Simulation summary

r²SCAN run on hexagonal MgNbN2 in P63/mmc, neutral point defect v_N finished: change of the net moment by a vacancy = 1.54 μB
r²SCAN run on V-phase Ti4Ni4Si7, neutral point defect v_Ni finished: change of the net moment by a vacancy = 0.00 μB
r2SCAN+rVV10 run on Pt2Se3 in R-3m, neutral Se vacancy finished: change of the net moment by a vacancy = 0.00 μB
r²SCAN run on hexagonal La2Au12Ga7 in P-6, neutral point defect v_Ga finished: change of the net moment by a vacancy = 0.00 μB
r2SCAN+rVV10 run on 1T-GeTe2 in P-3m1, neutral Ge vacancy finished: change of the net moment by a vacancy = 0.00 μB
r2SCAN+rVV10 run on chalcopyrite AgAlSe2, neutral point defect v_Se finished: change of the net moment by a vacancy = 0.00 μB
HSE06+D3 run on orthorhombic BiSbSe3 in Pnma, neutral point defect v_Se finished: change of the net moment by a vacancy = 0.00 μB
r2SCAN+rVV10 run on tetragonal Rb2HgSnTe4 in I-42m, neutral point defect v_Te finished: change of the net moment by a vacancy = 0.00 μB
r²SCAN run on orthorhombic ScTi2N2 in Immm, neutral point defect v_N finished: change of the net moment by a vacancy = 0.00 μB
r²SCAN run on Ti4BeN2 in Cmcm, neutral N vacancy finished: change of the net moment by a vacancy = 0.00 μB
r²SCAN run on ZnAlAsSe in R3m, neutral Se vacancy finished: change of the net moment by a vacancy = 0.00 μB
r²SCAN run on Cu2SiTe3 in Cc, neutral Cu vacancy finished: change of the net moment by a vacancy = 0.00 μB
PBEsol run on monoclinic Tb2Ir2Hg in C2/c, neutral point defect v_Tb (remark: 4f moments left out) finished: change of the net moment by a vacancy = 0.00 μB
r²SCAN run on tetragonal CdBeS2 in I-42d, neutral point defect v_S finished: change of the net moment by a vacancy = 0.00 μB
r²SCAN run on cubic PtSbTe in P213, neutral point defect v_Sb finished: change of the net moment by a vacancy = 0.00 μB
r²SCAN run on orthorhombic BaCa2RuO5 in Immm, neutral point defect v_O finished: change of the net moment by a vacancy = 0.20 μB
r²SCAN run on Mg5Ag3 in I4/mcm, neutral Mg vacancy finished: change of the net moment by a vacancy = 0.00 μB
r²SCAN run on La5CuAg4 in P4/mmm, neutral La vacancy finished: change of the net moment by a vacancy = 0.00 μB
r²SCAN run on monoclinic RbCuPdSe5 in P21/m, neutral point defect v_Cu finished: change of the net moment by a vacancy = 0.00 μB
r²SCAN run on Ruddlesden–Popper Sr4Ru3O10 in Cmce, neutral point defect v_O finished: change of the net moment by a vacancy = 0.00 μB
r²SCAN run on monoclinic Ni2V2O7 in P21/c, neutral point defect Va_O finished: change of the net moment by a vacancy = 2 μB
r²SCAN run on hexagonal TiVSiC in P-6m2, neutral point defect Va_Si finished: change of the net moment by a vacancy = 0.00 μB
r2SCAN+rVV10 run on tetragonal Rb2K2OBr2 in I4/mmm, neutral point defect v_Br finished: change of the net moment by a vacancy = 1 μB
r²SCAN run on rhombohedral SrCaN in R3m, neutral point defect v_N finished: change of the net moment by a vacancy = 0.00 μB
r²SCAN run on rhombohedral NiGeO3 in R-3, neutral point defect v_Ge finished: change of the net moment by a vacancy = 4 μB
r²SCAN run on thortveitite-type Sc2Si2O7, neutral point defect v_O finished: change of the net moment by a vacancy = 0.00 μB
r2SCAN+U run on monoclinic Mg3MnO4 in C2/m, neutral point defect v_O finished: change of the net moment by a vacancy = 0.00 μB
r²SCAN run on orthorhombic AgSbS in Pnma, neutral point defect v_Ag finished: change of the net moment by a vacancy = 0.00 μB
r²SCAN run on hexagonal LaAu6Ga4 in P-6m2, neutral point defect v_Ga finished: change of the net moment by a vacancy = 0.00 μB
r²SCAN run on rhombohedral La2MgGeO6 in R-3, neutral point defect v_Mg finished: change of the net moment by a vacancy = 0.00 μB
r²SCAN run on rhombohedral Zr4C3N in R-3m, neutral point defect v_N finished: change of the net moment by a vacancy = 0.00 μB
r²SCAN run on Cu6TaO8 in I422, neutral O vacancy finished: change of the net moment by a vacancy = 0.50 μB